Simulation summary

Task: estimate the GGA-PBEsol result for Mn2FeAl3 (space group P4/mmm).
Answer: average volume per atom 12 Å³ per atom

Task: estimate the r²SCAN result for CoCaSi₂ (space group Cmcm, no. 63).
Answer: average volume per atom 17 Å³ per atom

Q: What does r²SCAN give for Rb2NaGaF6 (space group Fm-3m)?
A: The average volume per atom is 15 Å³ per atom.

Q: What does r²SCAN give for Ir₂MgLa₂ (space group C2/c, no. 15)?
A: The average volume per atom is 23 Å³ per atom.

Task: estimate the HSE result for LiCrVO4 (space group Imma).
Answer: average volume per atom 10 Å³ per atom

Q: What does r²SCAN give for Zr2Ni3P4 (space group P-4m2)?
A: The average volume per atom is 14 Å³ per atom.

Task: estimate the r²SCAN result for MnFe3Ga (space group P21/m).
Answer: average volume per atom 13 Å³ per atom

Q: What does r²SCAN give for SrCa3O4 (space group Pm-3m)?
A: The average volume per atom is 15 Å³ per atom.

Q: What does r²SCAN give for InPtYb (space group P-62m, no. 189)?
A: The average volume per atom is 22 Å³ per atom.

Task: estimate the r²SCAN result for V3SiN (space group Cmcm).
Answer: average volume per atom 11 Å³ per atom

Task: estimate the HSE result for Na2CoGaO4 (space group R-3m).
Answer: average volume per atom 10 Å³ per atom

Task: estimate the r²SCAN result for WLiO₃ (space group R3c, no. 161).
Answer: average volume per atom 10 Å³ per atom

Task: estimate the HSE result for TiFeLi₂O₄ (space group Cm, no. 8).
Answer: average volume per atom 9 Å³ per atom

Task: estimate the r²SCAN result for FeCoB2 (space group P21/m).
Answer: average volume per atom 8 Å³ per atom

Q: What does r²SCAN give for V₉NiO₁₅ (space group P-1, no. 2)?
A: The average volume per atom is 10 Å³ per atom.

Q: What does r2SCAN+U give for CoMgAs₂O₇ (space group C2, no. 5)?
A: The average volume per atom is 12 Å³ per atom.